Computed values

1. Zn3Al2Te6 [C2]: r2SCAN+rVV10 shear modulus 23 GPa, Young's modulus 58 GPa